LaRhCuAl2 (space group P4/nmm); DFT-r2SCAN; absorptive part of the interband relative permittivity at 0.5 eV: 84; absorptive part of the interband relative permittivity at 0.75 eV: 43; absorptive part of the interband relative permittivity at 1 eV: 38; absorptive part of the interband relative permittivity at 1.25 eV: 30; absorptive part of the interband relative permittivity at 1.5 eV: 23; absorptive part of the interband relative permittivity at 2 eV: 19
Y5ON4 (space group Immm); DFT-r2SCAN; absorptive part of the interband relative permittivity at 0.5 eV: 16; absorptive part of the interband relative permittivity at 0.75 eV: 3.5; absorptive part of the interband relative permittivity at 1 eV: 1.4; absorptive part of the interband relative permittivity at 1.25 eV: 0.68; absorptive part of the interband relative permittivity at 1.5 eV: 0.38; absorptive part of the interband relative permittivity at 2 eV: 0.17